| Crystal | Space group | System | Functional | Unit-cell edge length a [Å] | Lattice parameter b [Å] | c [Å] | Doped-site bond distance d_avg, averaged over the 4 nearest neighbours [Å] | ΔV/V (per-atom volumes) [%] |
|---|---|---|---|---|---|---|---|---|
| Pd2LaGe | Pnma, No. 62 | substitutional cadmium impurity at the palladium site, site fraction 1/16 | r²SCAN | 7.863 | 6.995 | 5.860 | 2.763 | 1.329 |